Calculations on Li2TaNbS6 (R-3) with SevenNet-l3i5 (machine-learned potential) yield a lowest zone-center optical phonon frequency (negative if imaginary) of -79.95 cm-1.